Sc2IrPt in P4/mmm
functional: HISS
remark: doubtful
density of states within about 0.2 eV of the Fermi energy: 0.287 states/eV per atom

IrSn₂, (311)-oriented film, thickness: approx. 8 Å
functional: r²SCAN
density of states within about 0.2 eV of the Fermi energy: 0.707 states/eV per atom

RhCo₄ in R3̄m, #166, (0001) face, 10.1 Å thin film
functional: r²SCAN
density of states within about 0.2 eV of the Fermi energy: 0.864 states/eV per atom
spin polarization P close to the Fermi level: -63.47 %
largest local spin magnetic moment μ_spin: 1.919 Bohr magnetons

MgZn₂ in C2/c, #15, (001) face, 9.6 Å thin film
functional: PBEsol
density of states within about 0.2 eV of the Fermi energy: 0.279 states/eV per atom

Sc₂Cu₂Sn in Cmmm, #65, (110) face, 11.9 Å thin film
functional: rMS-RPBEl
density of states within about 0.2 eV of the Fermi energy: 0.717 states/eV per atom

CaFeCoC₂ in I4̄m2, #119, (100) face, 5.1 Å thin film
functional: HSE06
density of states within about 0.2 eV of the Fermi energy: 0.238 states/eV per atom

BaMgAu₂Al₂ in P3̄m1, #164, (112̄0) face, 6.7 Å thin film
functional: mBEEF
density of states within about 0.2 eV of the Fermi energy: 0.655 states/eV per atom

MnNiN₂ in I4̄2d, #122, (110) face, 4.5 Å thin film
functional: HSE06
density of states within about 0.2 eV of the Fermi energy: 0.394 states/eV per atom